DFT results

crystal	system	method	remark	reaction energy with each species adsorbed separately [eV]
hydrogenation of hfac* by CH3OH* to hfacH* and CH3O* on Ru(0001)	Hhfac: hexafluoroacetylacetone (enol), hfac: hexafluoroacetylacetonate	optB88-vdW//rev-vdW-DF2	not checked against measurements	-0.22